DFT results

## Sr2Au4InSi3 (P-4m2, No. 115), neutral Au-site vacancy (V_Au) (site 1 of 3), pure-element reservoirs, 30-atom supercell
DFT (PBEsol) results
defect formation energy: 1.4 eV

## rocksalt tin(II) selenide, Lu incorporated on the Sn sublattice (Lu_Sn), 1 of 16 replaced
DFT (r2SCAN) results
unit-cell edge length a: 6.017 angstrom
mean distance between the dopant and its 6 nearest neighbours: 2.864 angstrom
ΔV_atom/V_atom: -0.276 %

## Mg2Al2Te2Se3 (C2/m, No. 12)
r2SCAN+D3(BJ) results
volume: 25 Å^3/atom

## La2PoTe (P4/mmm)
DFT (PBEsol) results
volume: 34 Å^3/atom